{"compound": "amorphous SiO2 surface model (OH coverage = 4.1 nm⁻²)", "system": "band of the antisymmetric C-H stretch of CH2 bonded to C and Si (mixed with the antisymmetric C-H stretch of CH2 bonded to two C; one mode per cell) at the reacting site after the step O-H* + Si(nPr)(OMe)3 → O-Si(nPr)(OMe)2* + MeOH, simulation cell of 1.5 nm²", "method": "rev-vdW-DF2", "remark": "one small patch, and a learned potential made the glass; the product may have lower forms", "mean internuclear distance r of the bonds taking part in the stretch [Å]": 1.107}
{"compound": "H-capped (001) face of silicon with 2×1 periodicity", "system": "band of the Si-H stretch of SiH2 bonded to two Si (the higher in wavenumber of 2 such; one mode per cell) at the reacting site before the step H* + H* → H2(g) (with one atom from each of two neighbouring top atoms that aren't dimerised (SiH-H and GeH-H); each site atom also has an outer H), simulation cell of 2.4 nm²", "method": "r2SCAN+rVV10", "mean internuclear distance r of the bonds taking part in the stretch [Å]": 1.486, "longitudinal Cartesian force constant between the bonded atoms [eV/Å²]": 16.4}